Calculated properties

Compound & Space group & Functional & Remark & Intrinsic carrier conc. (T = 300 K) [cm⁻³] & Intrinsic carrier conc. (T = 600 K) [cm⁻³] & Intrinsic carrier conc. (T = 900 K) [cm⁻³] \\
\hline
Cu$_2$S$_4$SnZn & I$\bar{4}$, tetragonal & r²SCAN with spin–orbit coupling & The undoped crystal's own electrons and holes change the coefficient by 10 μV/K or more up to 10¹⁸ per cm³ at 600 K and up to 10¹⁹ at 900 K, and the second set's often at heavier doping and lower temperature too. Those values, of which some even have their sign reversed, hang on the gap, and on giving electrons and holes the same relaxation time. r2SCAN usually makes a gap too narrow. HSE06 gives these bands a gap of 1.32 eV & 6.6e+14 & 2.5e+17 & 2.7e+18 \\